DFT results

cesium potassium iron arsenide CsKFe4As4 (Cmmm, #65), -2.25% uniaxial strain along [100]; PBE; calculated E_g: 0.0 eV